Simulation summary

Task: estimate the DFT-HSE06 result for CsO4Rb2Tc [I-42m, tetragonal] (remark: doubtful: the cell and its end members may not have kept one structure).
Answer: energy of mixing from Cs3TcO4 and Rb3TcO4 in the I-42m structure -9.068 meV/atom